First-principles data

In-Ga-Zn oxide (amorphous, 1:3:6 metal atomic ratio), O atom (neighbours Zn at 1.90 Å (which has 3 O), Zn at 1.96 Å (4 O), Zn at 1.97 Å (4 O), Zn at 2.00 Å (4 O); 2.68 Å from the defect) at an O vacancy (charge +2; the missing O was bonded to 1 In and 2 Zn; nearest metals In at 2.1 Å, Zn at 2.3 Å, Zn at 3.0 Å, Ga at 3.3 Å and Zn at 3.4 Å); r²SCAN with a full core hole (remark: such values missed their lab check; a learned potential made the glass); ΔE$_{onset}$ (O K-edge XAS, relative to the same atom without the defect): -0.17 eV; O K-edge absorption centroid shift relative to the same atom without the defect: -0.17 eV
In-Ga-Zn oxide (amorphous, 2:1:2 metal atomic ratio), O atom (neighbours Ga at 1.78 Å (which has 4 O), Ga at 1.85 Å (4 O), In at 2.16 Å (6 O); 2.92 Å from the defect) at an O vacancy (charge +2; the missing O was bonded to 1 In and 2 Ga; nearest metals Ga at 2.6 Å, In at 2.7 Å, Ga at 2.8 Å, Zn at 3.3 Å and Ga at 3.3 Å); LAK with a full core hole on r²SCAN geometries (remark: such values missed their lab check; a learned potential made the glass); ΔE$_{onset}$ (O K-edge XAS, relative to the same atom without the defect): -0.60 eV; O K-edge absorption centroid shift relative to the same atom without the defect: -0.17 eV
amorphous Ga2O3, O atom (neighbours Ga at 1.76 Å (which has 4 O), Ga at 1.84 Å (4 O), Ga at 2.31 Å (5 O); 2.77 Å from the defect) at an O vacancy (charge +2; the missing O was bonded to 3 Ga; nearest metals Ga at 2.1 Å, Ga at 2.4 Å, Ga at 3.0 Å, Ga at 3.2 Å and Ga at 3.5 Å); LAK with a full core hole on r²SCAN geometries (remark: such values missed their lab check; a learned potential made the glass; the structure isn't a minimum in HSE06; includes a lasting rearrangement of the glass); ΔE$_{onset}$ (O K-edge XAS, relative to the same atom without the defect): -0.04 eV; O K-edge absorption centroid shift relative to the same atom without the defect: 0.14 eV
a-In-Ga-O (cation ratio In:Ga = 1:1), O atom (neighbours Ga at 1.83 Å (which has 4 O), In at 2.05 Å (5 O), In at 2.19 Å (6 O); 2.9 Å from the defect) at an O vacancy (charge 0; the missing O was bonded to 3 In; nearest metals In at 1.7 Å, In at 1.9 Å, In at 2.6 Å, Ga at 3.4 Å and Ga at 3.5 Å); LAK with a full core hole on r²SCAN geometries (remark: such values missed their lab check; a learned potential made the glass); ΔE$_{onset}$ (O K-edge XAS, relative to the same atom without the defect): -0.64 eV; O K-edge absorption centroid shift relative to the same atom without the defect: -0.01 eV
In-Ga-Zn oxide (amorphous, 10:1:1 metal atomic ratio), O atom (of those within 4 Å) whose 1s level changes most at an O vacancy (charge 0); r²SCAN with a full core hole (remark: such values missed their lab check; a learned potential made the glass; most sites may ionize in a larger cell; some sites include a lasting rearrangement of the glass); ΔE$_{onset}$ at the O K absorption edge (same atom, with defect minus without), mean over 14 sites: -0.41 eV; O K-edge XANES onset shift vs. the same atom without the defect (min of 14 sites): -0.76 eV; highest value over 14 sites of the oxygen K-edge X-ray absorption onset shift, referenced to the same atom without the defect: 0.23 eV; O K-edge NEXAFS onset shift scatter (1σ, N = 14 sites): 0.24 eV; O K-edge onset shift relative to the same atom without the defect, averaged over the 3 sites bonded to 2 In and 1 Ga: -0.52 eV; shift of the onset of the O K-edge absorption (relative to the same atom without the defect, mean over the 5 sites where it's bonded to 4 In): -0.37 eV
am-In$_2$O$_3$, O atom (of a hydroxyl; neighbours In at 2.14 Å (which has 6 O), In at 2.17 Å (6 O), In at 2.20 Å (5 O); H at 1.044 Å; 1.04 Å from the defect) at interstitial H (charge +1; as a hydroxyl; nearest metals In at 2.5 Å, In at 2.6 Å, In at 2.7 Å, In at 2.7 Å and In at 2.7 Å); r²SCAN with half a core hole (remark: such values missed their lab check; a learned potential made the glass); ΔE$_{onset}$ (O K-edge XAS, relative to the same atom without the defect): 1.48 eV; O K-edge absorption centroid shift relative to the same atom without the defect: 2.20 eV
a-InGaZnO$_4$ model prepared by cooling at 3 K/ps, O atom (neighbours Ga at 1.90 Å (which has 4 O), Ga at 2.06 Å (5 O), In at 2.17 Å (5 O), In at 2.27 Å (5 O); 3.26 Å from the defect) at an O vacancy (charge +2; the missing O was bonded to 1 In, 1 Ga and 2 Zn; nearest metals Zn at 2.1 Å, Zn at 2.2 Å, Ga at 2.2 Å, In at 2.3 Å and Ga at 2.9 Å); LAK with a full core hole on r²SCAN geometries (remark: such values missed their lab check; a learned potential made the glass); ΔE$_{onset}$ (O K-edge XAS, relative to the same atom without the defect): 0.46 eV; O K-edge absorption centroid shift relative to the same atom without the defect: 0.17 eV
amorphous In-Ga-Zn oxide (In:Ga:Zn = 1:3:2), O atom (neighbours Ga at 1.91 Å (which has 4 O), Ga at 1.95 Å (4 O), Zn at 2.01 Å (4 O), In at 2.29 Å (5 O); 2.62 Å from the defect) at an O vacancy (charge 0; the missing O was bonded to 2 In, 1 Ga and 1 Zn; nearest metals In at 1.4 Å, Ga at 1.6 Å, In at 2.5 Å, Zn at 2.6 Å and Ga at 3.7 Å); r²SCAN with a full core hole (remark: such values missed their lab check; a learned potential made the glass); ΔE$_{onset}$ (O K-edge XAS, relative to the same atom without the defect): -0.43 eV; O K-edge absorption centroid shift relative to the same atom without the defect: -0.18 eV
amorphous In-Ga-Zn oxide (In:Ga:Zn = 1:2:1), O atom (neighbours Ga at 1.85 Å (which has 4 O), Zn at 1.95 Å (4 O), In at 2.09 Å (4 O); 3.35 Å from the defect) at an O vacancy (charge 0; the missing O was bonded to 1 In, 2 Ga and 1 Zn; nearest metals Ga at 1.6 Å, In at 1.6 Å, Zn at 1.9 Å, Ga at 3.2 Å and Ga at 3.2 Å); LAK with a full core hole on r²SCAN geometries (remark: such values missed their lab check; a learned potential made the glass; includes a lasting rearrangement of the glass); ΔE$_{onset}$ (O K-edge XAS, relative to the same atom without the defect): -0.15 eV; O K-edge absorption centroid shift relative to the same atom without the defect: 0.16 eV
In-Ga-Zn oxide (amorphous, 2:1:1 metal atomic ratio), O atom (of a hydroxyl; neighbours Ga at 2.12 Å (which has 6 O), In at 2.18 Å (6 O), In at 2.33 Å (6 O); H at 0.978 Å; 0.98 Å from the defect) at interstitial H (charge +1; as a hydroxyl; nearest metals In at 2.6 Å, In at 2.8 Å, Ga at 2.8 Å, In at 2.9 Å and Ga at 3.1 Å); LAK with a full core hole on r²SCAN geometries (remark: such values missed their lab check; a learned potential made the glass); ΔE$_{onset}$ (O K-edge XAS, relative to the same atom without the defect): 2.28 eV; O K-edge absorption centroid shift relative to the same atom without the defect: 0.81 eV
In-Ga-Zn oxide (amorphous, 2:2:1 metal atomic ratio), O atom (of a hydroxyl; neighbours Ga at 1.92 Å (which has 5 O), Zn at 2.00 Å (4 O); H at 0.995 Å; 1.0 Å from the defect) at interstitial H (charge +1; as a hydroxyl; nearest metals Ga at 2.3 Å, Zn at 2.5 Å, Zn at 2.9 Å, In at 3.0 Å and In at 3.1 Å); LAK with a full core hole on r²SCAN geometries (remark: such values missed their lab check; a learned potential made the glass); ΔE$_{onset}$ (O K-edge XAS, relative to the same atom without the defect): 2.04 eV; O K-edge absorption centroid shift relative to the same atom without the defect: 0.90 eV
amorphous In-Ga-Zn oxide (In:Ga:Zn = 4:2:3), O atom (of a hydroxyl; neighbours Zn at 2.02 Å (which has 4 O), Zn at 2.05 Å (4 O), In at 2.30 Å (6 O); H at 0.993 Å; 0.99 Å from the defect) at interstitial H (charge +1; as a hydroxyl; nearest metals Zn at 2.3 Å, Zn at 2.4 Å, In at 2.7 Å, In at 2.8 Å and Ga at 2.9 Å); r²SCAN with half a core hole (remark: such values missed their lab check; a learned potential made the glass; the structure isn't a minimum in HSE06; includes a lasting rearrangement of the glass); ΔE$_{onset}$ (O K-edge XAS, relative to the same atom without the defect): 1.81 eV; O K-edge absorption centroid shift relative to the same atom without the defect: 1.50 eV
amorphous In-Ga-Zn oxide (In:Ga:Zn = 1:1:2), O atom (neighbours Zn at 1.92 Å (which has 4 O), Zn at 1.97 Å (6 O), In at 2.12 Å (5 O), Ga at 2.17 Å (6 O); 2.95 Å from the defect) at an O vacancy (charge 0; the missing O was bonded to 1 In, 1 Ga and 2 Zn; nearest metals Zn at 1.8 Å, Ga at 2.1 Å, In at 2.5 Å, Zn at 2.6 Å and Zn at 2.9 Å); LAK with a full core hole on r²SCAN geometries (remark: such values missed their lab check; a learned potential made the glass); ΔE$_{onset}$ (O K-edge XAS, relative to the same atom without the defect): -0.78 eV; O K-edge absorption centroid shift relative to the same atom without the defect: 0.03 eV
a-In-Zn-O (cation ratio In:Zn = 1:1), O atom (neighbours Zn at 2.07 Å (which has 4 O), In at 2.13 Å (5 O), In at 2.14 Å (5 O), In at 2.14 Å (5 O); 2.26 Å from the defect) at an O vacancy (charge +2; the missing O was bonded to 4 In; nearest metals In at 2.3 Å, In at 2.3 Å, In at 2.3 Å, In at 2.5 Å and In at 3.3 Å); LAK with a full core hole on r²SCAN geometries (remark: such values missed their lab check; a learned potential made the glass; the structure isn't a minimum in HSE06; includes a lasting rearrangement of the glass); ΔE$_{onset}$ (O K-edge XAS, relative to the same atom without the defect): -0.17 eV; O K-edge absorption centroid shift relative to the same atom without the defect: -0.08 eV
In-Ga-Zn oxide (amorphous, 3:1:2 metal atomic ratio), O atom (neighbours Ga at 1.83 Å (which has 4 O), Ga at 2.02 Å (4 O), Zn at 2.12 Å (4 O), In at 2.14 Å (5 O); 1.69 Å from the defect) at an O vacancy (charge +2; the missing O was bonded to 1 In, 1 Ga and 2 Zn; nearest metals Ga at 1.9 Å, In at 2.4 Å, Zn at 2.4 Å, Zn at 2.9 Å and Zn at 3.0 Å); LAK with a full core hole on r²SCAN geometries (remark: such values missed their lab check; a learned potential made the glass; includes a lasting rearrangement of the glass); ΔE$_{onset}$ (O K-edge XAS, relative to the same atom without the defect): 0.50 eV; O K-edge absorption centroid shift relative to the same atom without the defect: 0.35 eV
amorphous In-Ga oxide (In:Ga = 3:1), O atom (neighbours Ga at 1.90 Å (which has 3 O), Ga at 2.14 Å (4 O), In at 2.19 Å (6 O), In at 2.37 Å (6 O); 2.61 Å from the defect) at an O vacancy (charge 0; the missing O was bonded to 1 In and 2 Ga; nearest metals Ga at 1.6 Å, Ga at 1.9 Å, In at 2.0 Å, Ga at 3.2 Å and In at 3.2 Å); r²SCAN with half a core hole (remark: such values missed their lab check; a learned potential made the glass); ΔE$_{onset}$ (O K-edge XAS, relative to the same atom without the defect): -0.85 eV; O K-edge absorption centroid shift relative to the same atom without the defect: -0.15 eV